DFT results

With r2SCAN, we obtain for Ag$_{2}$SnSeTe$_{2}$ (space group Cmc2$_{1}$, #36) a lattice parameter a of 13.55 Å, a cell parameter along the b axis of 7.692 Å, a c-axis length of 7.286 Å, a mass per unit volume of 5.850 g/cm³ and an average nearest-neighbor distance ⟨d$_{NN}$⟩ of 2.686 Å.
Calculations on CdZnSi$_{2}$Sb$_{3}$P (space group P1, #1) with HSE06 yield a mass per unit volume of 4.949 g/cm³, an average nearest-neighbor distance ⟨d$_{NN}$⟩ of 2.446 Å, a lattice parameter a of 6.001 Å, a cell parameter along the b axis of 6.078 Å, a c-axis length of 7.137 Å and an average bond length from P to its 4 closest atoms of 2.390 Å.